Calculated properties

According to rev-vdW-DF2, the surface reaction TaCl5(ads) + SiCl3(ads) → TaCl4(ads) + SiCl4(ads) on Si-terminated TaSi2(10-12) (remark: the surface itself rearranges; the barrier may be far too high, as the path may not begin at the reactant's lowest pose; further bonds break past the saddle) has a Ta-Cl bond length in the transition state (breaking bond) of 3.08 angstrom, a chlorine-silicon distance in the activated complex (bond being formed) of 2.63 angstrom, a ν‡ (magnitude of the imaginary frequency, fixed slab) of 125 cm⁻¹, a Q_ads^TS (Bader, net) of -1.56 e and a ZPVE correction to the forward barrier height of -0.01 eV.